{"compound": "monoclinic Ag2 H2 O1 S1", "space_group": "Pm", "method": "PBE", "Ag-site bond distance averaged over the first neighbor shell [Å]": 2.367}
{"compound": "monoclinic Ag1 Al1", "space_group": "C2/m", "method": "PBEsol", "Ag-site bond distance averaged over the first neighbor shell [Å]": 2.779}
{"compound": "monoclinic Ag2 Bi1 S3", "space_group": "P21/c", "method": "PBEsol", "Ag-site bond distance averaged over the first neighbor shell [Å]": 2.403}